First-principles data

gaseous Sb(NHMe)3, name: tris(methylamido)antimony / binary-encounter-Bethe (BEB) theory on G0W0 levels//ωB97X-D3(BJ) (remark: not checked against measurements) / total electron impact ionisation cross-section at 70 eV 22.4 Å² / total electron impact ionisation cross-section at 100 eV 21.6 Å² / total electron impact ionisation cross-section at 200 eV 16.8 Å² / total electron impact ionisation cross-section at 500 eV 9.75 Å² / total electron impact ionisation cross-section at 1000 eV 5.87 Å²